First-principles data

In3Te2Se2 in R-3m was studied in r²SCAN+rVV10, where its E_form equals -0.5 eV per atom.
monoclinic VOF3 (130) in Cc was studied in r²SCAN+rVV10 (remark: may be polar), where its E_surf equals 0.2 J/m2.